DFT results

hydroxylated α-cristobalite SiO$_{2}$(101) (single silanols, 4.9 OH/nm²), band of the O-H stretch of hydrogen-bonded OH bonded to Si (the higher in wavenumber of 2 such; one mode per cell) at the reacting site after the step O-Hf(C5H5)(NMe2)2* → O-HfH(C5H5)(NMe2)* + MeN=CH2 (earlier: HfCp(NMe2)3 binds at O-H and loses NMe2 as HNMe2), lateral cell size 1.6 nm²; r2SCAN+rVV10 (remark: the product may have lower forms); mean length of the bonds involved in the stretch 0.974 angstrom; k$_{∥}$ (Cartesian, interatomic, along the bond) 43.2 eV/Å²; hydrogen-bond length from H to H 1.75 Å